| compound | space group | method | lowest optical phonon at the zone centre (negative if imaginary) [cm⁻¹] | mean electronic relative permittivity | long-wavelength refractive index (mean over directions) |
|---|---|---|---|---|---|
| LuNbO$_4$ | No. 12 | r²SCAN | 36.53 | 4.055 | 2.014 |